First-principles data

amorphous In-Ga-Zn oxide (In:Ga:Zn = 1:3:2), O atom (bonded to 3 Ga at 1.87 to 1.90 Å), defect-free, quenched sample 7 by LAK on r²SCAN geometries (remark: such values missed their lab check; a learned potential made the glass) -> electric quadrupole coupling constant C_Q of the O-17 nucleus 5.80 MHz
melt-quenched amorphous InGaZnO4 (quench rate 3 K/ps), O atom (neighbours Ga at 1.85 Å (which has 4 O), Zn at 2.03 Å (4 O), Zn at 2.07 Å (4 O), Zn at 2.09 Å (4 O)), defect-free, quenched sample 4, 1 eV broadening, energy scale calibrated to ZnO's measured peak by r²SCAN with a full core hole (remark: not checked against measurements; a learned potential made the glass) -> σ_peak (O K-edge absorption, 1st of 2 peaks) 1.28 Mb, O K-edge XAS intensity at the top of peak 2 of 2 (as a cross section) 0.82 Mb
aluminium nitride (P6_3mc), N recoil, wurtzite structure, bonded to 4 Al, 192-atom cell at 0 K, kicked about 3° off [11-20], 38° from pointing at a bonded neighbour, on a line that passes 0.2 Å from the N atom 3.1 Å ahead, one trajectory after a recoil of 20.6 eV by DFT (r2SCAN) (remark: not checked against measurements) -> E_stored (relaxed defect configuration) 9.28 eV
gas-phase dissociation Pd(acac)2⁻ → Pd(acac)⁻ + acac, acac: acetylacetonato by ωB97M-V//ωB97X-D3(BJ) (remark: not checked against measurements) -> ΔE of dissociation at 0 K 3.66 eV
hydroxylated monoclinic HfO2(001), with 7.6 bridging OH per nm², after adsorbing 5.7 HCl per nm², removal of one surface atom as HfCl4(g), 1.05 nm² cell by HSE06//r²SCAN+rVV10 (remark: not checked against measurements; a rebuilt layer, which a real surface needn't reach; an upper bound) -> ΔE_rem (minimum over sites found, any ligands supplied by the surface) 2.16 eV
CHCHCHCCHO/Ir(111) by rev-vdW-DF2 -> adsorbate net charge from Bader charge analysis -0.55 e, adsorption-induced work function change at a coverage of one adsorbate per 1.03 nm² -1.08 eV, top harmonic vibrational frequency of the adsorbed species 3060 1/cm
Ir4Ca3Ge4 (I-43m), r2SCAN structure by HSE06 + Boltzmann transport with a constant relaxation time (remark: the same calculation in r2SCAN missed its lab check on Hall coefficients for a constant mean free path) -> low-field Hall coefficient R_0 at T = 295 K -16.0 ×10⁻¹⁰ m³/C
adsorbed N2 on a bare monoclinic ZrO2 (-111) surface, coverage 0.75 per nm², intact by RPBE-D3//r²SCAN+rVV10 -> adsorption energy, defined as E(adsorbate/surface) − E(surface) − E(free adsorbate) -0.22 eV
the first transition state in the aqueous oxidation of the Si-H bond of Si(OH)F2-H by H2O2, 3 further explicit waters, etchant at 1 mol/L, multistep oxidation; at this point: Si-O forms and H transfer by ωB97M-V/SMD//B3LYP-D4 -> WBI of the Si–H bond to the leaving group 0.85, net atomic charge of the silicon centre from intrinsic atomic orbitals 1.77 e, IAO partial charge of the leaving hydrogen atom -0.20 e, WBI(Si–O, forming) 0.20
the second transition state in the aqueous cleavage of the Si-N bond of SiF3-N(SiH3)2 (a cluster model of silicon nitride) by HF with HCl, 3 further explicit waters, etchant at 1 mol/L, its parts already together, associative path; at this point: H transfer by ωB97M-V/SMD//B3LYP-D4 -> WBI of the Si–N bond to the leaving group 0.62, net atomic charge of the silicon centre from intrinsic atomic orbitals 2.02 e, IAO partial charge of the leaving nitrogen atom -1.23 e
As_Si substitutional defect at the (131) twin boundary in C54-type TiSi2, substituting for Si 0.5 Å from the boundary plane, one solute atom per 0.73 nm², with a the shortest axis and c the longest by DFT (r2SCAN) (remark: not checked against measurements) -> solute binding energy relative to a substitutional site in bulk TiSi2, negative if bound 0.06 eV
one F atom replacing one O atom in amorphous Ga-Zn oxide (Ga:Zn atomic ratio 2:1), at an O site originally bonded to Ga at 1.81 Å, Ga at 1.88 Å, Zn at 1.99 Å by hybrid DFT (HSE06) (remark: a learned potential made the glass; not checked against measurements; one site in one model) -> transition level (+/-) below E_c -0.02 eV